We ran r2SCAN shifted to the HSE06 gap on Hg3ZrSe2F6 (P-3m1, no. 164) and found that its refractive index at long wavelengths is 2.02, its electronic permittivity is 4.10, its refractive index at 589 nm is 2.09, its birefringence at long wavelengths is 0.096, its birefringence at 589 nm is 0.108 and its Abbe number is 20.
When CuC5N2H5I (P-1, no. 2) is calculated with r2SCAN+rVV10, the bulk modulus is 21 GPa.
When Sc6GaS4 (Cmcm, no. 63) is calculated with r2SCAN, the colour CIELAB (L*) is 76, the colour CIELAB (a*) is 1, the colour CIELAB (b*) is 17 and the colour CIELAB (C*) is 17.
When NbMoAs4 (Cm) is calculated with r2SCAN, the elastic constant (C44) is 106 GPa, the elastic constant (C55) is 93.4 GPa, the elastic constant (C66) is 86.3 GPa, the elastic constant (C15) is -4.9 GPa, the elastic constant (C25) is 4.5 GPa and the elastic constant (C35) is 1.3 GPa.
When Sr2CuO2(CO3) (I-42m) is calculated with r2SCAN, the volume is 13 Å³ per atom.
We ran r2SCAN on B2 ScCd and found that its shear modulus is 36.7 GPa, its Young's modulus is 94.5 GPa, its Poisson ratio is 0.29, its density is 5.98 g/cm³, its hydrostatic bulk modulus is 73.6 GPa and its universal anisotropy index is 2.7.
When Mn3As (Cmcm) is calculated with r2SCAN, the mean Bader charge (Mn) is 0.43 e and the mean Bader charge (As) is -1.30 e.
We ran r2SCAN on Ta2Ir2Au (P4/mbm) and found that its interband ε2 (0.5 eV) is 56, its interband ε2 (0.75 eV) is 41, its interband ε2 (1 eV) is 30, its interband ε2 (1.25 eV) is 24, its interband ε2 (1.5 eV) is 18 and its interband ε2 (2 eV) is 21.
When YbSn(PO4)2 (C2/c, no. 15) is calculated with r2SCAN, the site moments (Yb) is 0.18 μB.
When PdAg2Zn3 (Cmmm, no. 65) is calculated with r2SCAN, the mean Bader charge (Pd) is -0.58 e, the mean Bader charge (Ag) is -0.27 e and the mean Bader charge (Zn) is 0.37 e.
When Ca2Ni3RuGe4 (P-4m2) is calculated with r2SCAN, the quadrupole coupling size (Ru) is 8.42 MHz and the highest NQR line (Ru) is 2.53 MHz.
We ran r2SCAN shifted to the HSE06 gap on Cs3CuCd2F9 (C2/m, no. 12) and found that its refractive index at 589 nm (at 27° from c) is 1.56, its refractive index at 589 nm (along b) is 1.56 and its refractive index at 589 nm (at 28° from a) is 1.57.
When MgSn(AsO4)2 (C2/m, no. 12) is calculated with r2SCAN, the mean Bader charge (Mg) is 1.78 e, the mean Bader charge (Sn) is 2.66 e, the mean Bader charge (As) is 2.86 e and the mean Bader charge (O) is -1.27 e.
We ran r2SCAN on Zr2PdCu (P4/mmm, no. 123) and found that its volume is 18 Å³ per atom.
We ran r2SCAN on Ni6AlAs (P4/mmm, no. 123) and found that its nearest neighbours (Ni–Al) is 2.49 Å, its nearest neighbours (Ni–As) is 2.49 Å and its nearest neighbours (Ni–Ni) is 2.49 Å.
We ran r2SCAN on Rb2CO3 (P21/c, no. 14) and found that its electron effective mass is 0.58 electron masses.
We ran r2SCAN on Ba2Cu(AsO4)2 (P-1) and found that its elastic constant (C45) is -0.9 GPa, its elastic constant (C46) is -1.1 GPa and its elastic constant (C56) is 10.4 GPa.
We ran r2SCAN on TiNb2AlB8 (P6/mmm, no. 191) and found that its reflectance (450 nm) is 49 %, its reflectance (550 nm) is 51 %, its reflectance (633 nm) is 58 % and its reflectance (650 nm) is 58 %.
We ran r2SCAN+rVV10 shifted to the HSE06 gap on Cs2CaEuSb2 (P-4m2, no. 115) and found that its refractive index at 589 nm (across c) is 2.70 and its refractive index at 589 nm (along c) is 2.75.
When CuTiF6 (C2/c, no. 15) is calculated with r2SCAN, the distance to the next valence band of its spin is 0.80 eV.
When Sc4Cu2Ga5 (P2/m) is calculated with r2SCAN, the permittivity at 633 nm (ε1) is -1.6 and the permittivity at 633 nm (ε2) is 16.
We ran r2SCAN on Tb2AuAl6Si4 (R-3m, no. 166) and found that its reflectance (450 nm) is 48 %, its reflectance (550 nm) is 48 %, its reflectance (633 nm) is 51 % and its reflectance (650 nm) is 51 %.
When La2Zn2Ge (C2/m, no. 12) is calculated with r2SCAN, the permittivity at 633 nm (ε1) is 2.8 and the permittivity at 633 nm (ε2) is 27.
When BaY2Si2O7F2 (P-1, no. 2) is calculated with r2SCAN, the gap slope with pressure is 48.9 meV/GPa, the calculated gap slope with log volume is -4.26 eV, the calculated least direct gap slope with log volume is -4.28 eV and the hydrostatic bulk modulus is 87.2 GPa.